Simulation summary

With transition-state theory on r2SCAN+rVV10, we obtain for the reaction O-ZnMe* + H2O → O-Zn(OH)* + CH4 (co-reactant's ligand exchange; following O-H* + ZnMe2 → O-ZnMe* + CH4; the grafted Zn is bonded to one O and two OH of the surface) on β-Ga<sub>2</sub>O<sub>3</sub>(010), hydroxylated, terminal OH 5.8 nm⁻², bridging OH 5.8 nm⁻² (1.37 nm² slab cell) (remark: this method missed its lab check on barriers) a common logarithm of the barrier-crossing frequency per free site, in s⁻¹, from the gas at 1 Torr and 100 °C of -0.7, a common logarithm of the barrier-crossing frequency per free site, in s⁻¹, from the gas at 1 Torr and 200 °C of -0.3, a common logarithm of the barrier-crossing frequency per free site, in s⁻¹, from the gas at 1 Torr and 300 °C of -0.1, a common logarithm of the barrier-crossing frequency per free site, in s⁻¹, from the gas at 1 Torr and 400 °C of 0.2, a log10[k(100 °C)/s⁻¹], starting from the adsorbed state of -0.6 and a log10[k(200 °C)/s⁻¹], starting from the adsorbed state of 2.2. Calculations on the etch step (*NH)2(*O)SiF + HCl(g) → (*NH)2SiClF + *OH (HCl breaking the Si-O back bond) on amorphous Si<sub>2</sub>N<sub>2</sub>O with surface concentrations [NH<sub>2</sub>] = 1.7 nm⁻², [OH] = 3.4 nm⁻² and [NH] = 3.4 nm⁻² (1.18 nm² cell, at the silicon atom that initially has bonds of 1.59 Å to fluorine, 1.64 Å to oxygen and 1.69 and 1.71 Å to nitrogen and loses the 1.64 Å bond) with transition-state theory on RPBE//r2SCAN+rVV10 (remark: r2SCAN+rVV10 missed its lab check on barriers; a higher saddle may lie on the way; its edge-sharing tetrahedra may be unusually reactive; one patch of a glass that a learned potential made; one site of one small amorphous model; the surface is metastable, as it has a lower form) yield a log10 of the elementary-step rate per free surface site in s⁻¹ from the gas at p = 1 Torr and T = 250 °C of -14.7 and a log10 of the elementary-step rate per free surface site in s⁻¹ from the gas at p = 1 Torr and T = 600 °C of -7.7. Calculations on the reaction O-VO(OiPr)2* + H → O-VO(OiPr)(OCMe2)* + H2 (hydrogen abstraction by a radical; following O-H* + VO(OiPr)3 → O-VO(OiPr)2* + iPrOH; the grafted V is bonded to one O of the surface) on silanol-terminated SiO<sub>2</sub>(101) in the α-cristobalite structure, α<sub>OH</sub> = 4.9 OH/nm² (single silanols only) (1.63 nm² slab cell) with transition-state theory on HSE06-D3(BJ)//r2SCAN+rVV10 (remark: not checked against measurements) yield a common logarithm of the barrier-crossing frequency per free site, in s⁻¹, from the gas at 1 Torr and 100 °C of 4.9, a common logarithm of the barrier-crossing frequency per free site, in s⁻¹, from the gas at 1 Torr and 200 °C of 5.1, a common logarithm of the barrier-crossing frequency per free site, in s⁻¹, from the gas at 1 Torr and 300 °C of 5.2 and a common logarithm of the barrier-crossing frequency per free site, in s⁻¹, from the gas at 1 Torr and 400 °C of 5.2. With transition-state theory on rev-vdW-DF2//r2SCAN+rVV10, we obtain for the reaction SiH4(g) → SiH3* + H* (dissociative adsorption) at two atoms of one trimer (bare As and bare As) on clean GaAs(111)B-2×2 (1.66 nm² cell) (remark: r2SCAN+rVV10 missed its lab check on barriers; a lower path may exist) a common logarithm of the barrier-crossing frequency per free site, in s⁻¹, from the gas at 1 Torr and 400 °C of -9.4, a common logarithm of the barrier-crossing frequency per free site, in s⁻¹, from the gas at 1 Torr and 550 °C of -7.0, a common logarithm of the barrier-crossing frequency per free site, in s⁻¹, from the gas at 1 Torr and 700 °C of -5.3 and a log10[k(400 °C)/s⁻¹], starting from the adsorbed state of -2.2. Calculations on the etch step Cl2(g) → Cl (on a further Ge) + Cl (on a further Ge), with the surface's Ge-Ge and Ge-Ge parted, and Ge-F formed (the first reaction of Cl2 near the Ge-Ge back bond of (*Ge)GeF3; once the site has reacted with 2 F2) on Ge(111) capped by a monolayer of F, one on each topmost Ge (lateral cell area of 1.25 nm²) with transition-state theory on HSE06-D3(BJ)//r2SCAN+rVV10 (remark: r2SCAN+rVV10 missed its lab check on barriers; an adsorbed atom starts beneath the surface; another bond may react more easily) yield a log10 of the gas-surface reaction rate per open site in s⁻¹ at 1 Torr and 25 °C, gas phase as the initial state of -16.9, a log10 of the gas-surface reaction rate per open site in s⁻¹ at 1 Torr and 250 °C, gas phase as the initial state of -8.6, a log10 of the gas-surface reaction rate per open site in s⁻¹ at 1 Torr and 600 °C, gas phase as the initial state of -4.0, a log10 of the kinetic constant in s⁻¹ for the adsorbed molecule passing over the barrier at 25 °C of -8.8 and a log10 of the kinetic constant in s⁻¹ for the adsorbed molecule passing over the barrier at 250 °C of 0.3. With transition-state theory on HSE06-D3(BJ)//r2SCAN+rVV10, we obtain for the etch step (*N)3SiF + HCl(g) → (*N)2SiClF + *NH (HCl breaking the Si-N back bond) on amorphous Si3N4 with 4.3 NH2 and 4.3 NH per nm² (at the Si that starts bonded to F at 1.60, N at 1.73, N at 1.76 and N at 1.78 Å, whose 1.73 Å bond breaks, 1.16 nm² cell) (remark: r2SCAN+rVV10 missed its lab check on barriers; a higher saddle may lie on the way; a lower path may exist; its edge-sharing tetrahedra may be unusually reactive; one patch of a glass that a learned potential made; one site of one small amorphous model; the surface is metastable, as it has a lower form) a log10 of the elementary-step rate per free surface site in s⁻¹ from the gas at p = 1 Torr and T = 250 °C of -4.5 and a log10 of the elementary-step rate per free surface site in s⁻¹ from the gas at p = 1 Torr and T = 600 °C of -1.9. Calculations on the etch step (*Ge)(*Si)GeF2 + HF(g) → (*Si)GeF3 + *GeH (HF breaking the Ge-Ge back bond; once the site has reacted with 1 HF) on H-terminated Si<sub>0.5</sub>Ge<sub>0.5</sub>(100)-(2×1) with one H per dimer atom (Ge centre, initial d(Ge–F) = 1.75, 1.77 Å, d(Ge–Si) = 2.39 Å, d(Ge–Ge) = 2.43 Å, breaking the bond initially 2.43 Å long, 1.22 nm² cell) with transition-state theory on r2SCAN+rVV10 (remark: this method missed its lab check on barriers; one random arrangement of the alloy) yield a log10 of the elementary-step rate per free surface site in s⁻¹ from the gas at p = 1 Torr and T = 25 °C of -19.9, a log10 of the elementary-step rate per free surface site in s⁻¹ from the gas at p = 1 Torr and T = 250 °C of -10.1, a log10 of the elementary-step rate per free surface site in s⁻¹ from the gas at p = 1 Torr and T = 600 °C of -4.8, a log base 10 of the per-second reaction rate constant of the adsorbed species at 25 °C of -17.5, a log base 10 of the per-second reaction rate constant of the adsorbed species at 250 °C of -4.7 and a log base 10 of the per-second reaction rate constant of the adsorbed species at 600 °C of 2.2. With transition-state theory on r2SCAN+rVV10, we obtain for the reaction CH4(g) → CH3* + H* (dissociative adsorption; CH3 goes to the In rest atom and H to the In adatom) at an adatom and the nearest rest atom (bare In and bare In) on clean InN(0001)-(2×2) surface with In adatoms (1.30 nm² slab cell) (remark: this method missed its lab check on barriers; the path was followed in a higher electronic state) a common logarithm of the barrier-crossing frequency per free site, in s⁻¹, from the gas at 1 Torr and 400 °C of -6.9, a common logarithm of the barrier-crossing frequency per free site, in s⁻¹, from the gas at 1 Torr and 550 °C of -5.0 and a common logarithm of the barrier-crossing frequency per free site, in s⁻¹, from the gas at 1 Torr and 700 °C of -3.6.